{"compound": "Ta7Nb5", "space_group": "Immm", "method": "r2SCAN", "unscreened plasma energy of free electrons [eV]": 7.95, "least unscreened plasma energy over polarisations [eV]": 7.63, "lowest plasmon [eV]": 13.88, "plasmonic quality −ε1/ε2 at 633 nm": 0.34, "sunlight absorbed by an opaque piece [%]": 32, "daylight through a 10 nm film [%]": 36}
{"compound": "Sc2Pd5Ag", "space_group": "#55", "method": "r2SCAN", "unscreened plasma energy of free electrons [eV]": 4.13, "lowest plasmon [eV]": 9.36, "sunlight absorbed by an opaque piece [%]": 45, "daylight through a 10 nm film [%]": 10, "width of hyperbolic range [eV]": 0.00, "mean interband ε2 from 800 to 2500 nm": 6.8}
{"compound": "YbPd2As2", "space_group": "#139", "method": "r2SCAN", "unscreened plasma energy of free electrons [eV]": 4.39, "least unscreened plasma energy over polarisations [eV]": 3.96, "lowest plasmon [eV]": 14.34, "plasmonic quality −ε1/ε2 at 633 nm": 0.17, "sunlight absorbed by an opaque piece [%]": 47, "daylight through a 10 nm film [%]": 39}
{"compound": "CoNi2B", "space_group": "#63", "method": "r2SCAN", "unscreened plasma energy of free electrons [eV]": 4.95, "least unscreened plasma energy over polarisations [eV]": 4.77, "lowest plasmon [eV]": 16.50, "plasmonic quality −ε1/ε2 at 633 nm": 0.46, "sunlight absorbed by an opaque piece [%]": 37, "daylight through a 10 nm film [%]": 28}
{"compound": "LuNiSi3", "space_group": "#65", "method": "r2SCAN", "unscreened plasma energy of free electrons [eV]": 4.40, "least unscreened plasma energy over polarisations [eV]": 2.69, "lowest plasmon [eV]": 17.96, "sunlight absorbed by an opaque piece [%]": 47, "daylight through a 10 nm film [%]": 22, "width of hyperbolic range [eV]": 0.00}
{"compound": "SrMg2InSi", "space_group": "#107", "method": "r2SCAN", "unscreened plasma energy of free electrons [eV]": 4.09, "least unscreened plasma energy over polarisations [eV]": 2.53, "lowest plasmon [eV]": 11.93, "sunlight absorbed by an opaque piece [%]": 48, "daylight through a 10 nm film [%]": 24, "width of hyperbolic range [eV]": 0.51}
{"compound": "Sc5VRu6", "space_group": "#65", "method": "r2SCAN", "unscreened plasma energy of free electrons [eV]": 5.72, "least unscreened plasma energy over polarisations [eV]": 5.60, "lowest plasmon [eV]": 11.17, "sunlight absorbed by an opaque piece [%]": 41, "daylight through a 10 nm film [%]": 19, "width of hyperbolic range [eV]": 0.00}
{"compound": "W3IrB3", "space_group": "#63", "method": "r2SCAN", "unscreened plasma energy of free electrons [eV]": 4.02, "least unscreened plasma energy over polarisations [eV]": 3.63, "plasmonic quality −ε1/ε2 at 633 nm": 0.03, "sunlight absorbed by an opaque piece [%]": 37, "daylight through a 10 nm film [%]": 16, "width of hyperbolic range [eV]": 0.00}
{"compound": "CaNiSiN", "space_group": "P4/nmm", "method": "r2SCAN", "unscreened plasma energy of free electrons [eV]": 3.48, "least unscreened plasma energy over polarisations [eV]": 2.54, "lowest plasmon [eV]": 11.94, "interband onset [eV]": 0.46, "sunlight absorbed by an opaque piece [%]": 62, "daylight through a 10 nm film [%]": 50}
{"compound": "BaPt2CuGa4", "space_group": "#166", "method": "r2SCAN", "unscreened plasma energy of free electrons [eV]": 5.41, "least unscreened plasma energy over polarisations [eV]": 2.91, "lowest plasmon [eV]": 12.51, "plasmonic quality −ε1/ε2 at 633 nm": 0.48, "sunlight absorbed by an opaque piece [%]": 38, "daylight through a 10 nm film [%]": 37}
{"compound": "UHfN2", "space_group": "#166", "method": "r2SCAN", "unscreened plasma energy of free electrons [eV]": 4.32, "least unscreened plasma energy over polarisations [eV]": 4.05, "lowest plasmon [eV]": 14.99, "plasmonic quality −ε1/ε2 at 633 nm": 0.39, "sunlight absorbed by an opaque piece [%]": 44, "daylight through a 10 nm film [%]": 44}
{"compound": "V6MoAl", "space_group": "Amm2", "method": "r2SCAN", "unscreened plasma energy of free electrons [eV]": 3.45, "least unscreened plasma energy over polarisations [eV]": 2.73, "lowest plasmon [eV]": 20.76, "plasmonic quality −ε1/ε2 at 633 nm": 0.11, "sunlight absorbed by an opaque piece [%]": 36, "daylight through a 10 nm film [%]": 19}